When Cs3AuSe2 in R-3c, #167 (temperature: 300) is calculated with Boltzmann equation in PET-MAD (on a structure that the potential relaxed and DFT didn't), the phonon mean free path at which the normalized cumulative κL reaches 0.5 (BTE with an MLFF, T = 300 K) is 15.3 nm.
We ran r2SCAN on LiLuC in P4/nmm, #129 and found that its net magnetization is 0.00 μ_B/atom.
We ran r2SCAN on MnPdF5 in P-1, #2 and found that its V/N is 13.6 Å3/atom.
When Cs2HgPdF6 in Fm-3m, #225 (transition: Néel) is calculated with r2SCAN linear response, the linear-response MFA antiferromagnetic transition temperature T_N is 117 K and the Curie-Weiss temperature from linear response is -265 K.